Calculated properties

a free-standing (111) film of 6 cation layers cut from monoclinic (P21/c) ZrO2, bare, doped with 2 Al for Zr and 1 O vacancy per 49 Å² cell, dopants in the second cation layer / r2SCAN+rVV10 (remark: not checked against measurements) / solution energy (taking up corundum and giving off monoclinic ZrO2): 1.129 eV per Al / change on doping in the vacuum-level step (face near the dopants minus far face): -0.16 eV